monoclinic InCu2Pd6 in C2/m, monoclinic
functional: r²SCAN
formation energy per atom: -0.24 eV per atom

rhombohedral Ir2NiBa in R-3m, rhombohedral
functional: r²SCAN
relative change in magnetic moment per unit volumetric strain, (dM/M)/(dV/V): 1.71
incompressibility K: 94.2 GPa

K2BiHCl6 in P1
functional: r²SCAN shifted to the HSE06 gap+SOC
refractive index at 589 nm in a direction 43° from the a axis: 1.83
refractive index n for 589 nm light polarised at 41° to the c axis: 1.85
principal refractive index at 589 nm (42° from b): 1.92

Ba2CoBr6 in P21/c
functional: r²SCAN+U+rVV10
critical temperature for antiferromagnetic order: 3.1 K
magnetic transition temperature from mean-field theory (MFT): 4.1 K
θCW: -4.8 K
spin-wave bandwidth: 0.77 meV
fastest spin-wave speed: 0.59 km s⁻¹
lowest spin-wave speed c_min: 0.33 km s⁻¹